quartz-type boron phosphate [P3_121, #152] by r2SCAN meta-GGA -> density 3.06 g/cm³, energy above competing phases 27 meV/atom, cohesive energy 5.94 eV/atom [experimental value: density = 3.069 g/cm³ (high-pressure trigonal, quartz form, X-ray density)]